[PBE] trigonal ordered Al0.5In0.5GaO3 [No. 164], -1.5% biaxial strain parallel to (10-10): me* = 0.24 m₀
[vdW-DF-cx] CaAl2SnO6 [R32]: me* = 0.31 m₀
[r2SCAN] cubic Cs3ScCl6 [No. 225], at the lattice parameters of Rb3ScCl6 (remark: doubtful): me* = 1.78 m₀
[r2SCAN+D3(BJ)] Sc2InN3 [P-3m1], +2% uniaxial strain along [0001]: me* = 0.53 m₀
[LAK] Ba2ZrSnO6 [P4/mmm]: me* = 0.40 m₀
[LAK] Li2CaTa2O7 [I4/mmm]: me* = 0.47 m₀
[WC] AuCl, sheet, +1% biaxial strain in its plane: me* = 3.03 m₀
[BLYP] hexagonal BaSr2Cl6 [No. 174]: me* = 0.60 m₀
[PBE] orthorhombic TiSiO4 [No. 65]: me* = 0.84 m₀
[r2SCAN] triclinic ordered CdSi0.75Ge0.25N2 [No. 1]: me* = 0.28 m₀
[GLLB-SC] HfZrS4, sheet, +1% uniaxial strain in its plane, at right angles to a shortest lattice vector (remark: doubtful): me* = 0.48 m₀
[PBEsol] TiSi2N4 [Pm], at 10 GPa: me* = 1.23 m₀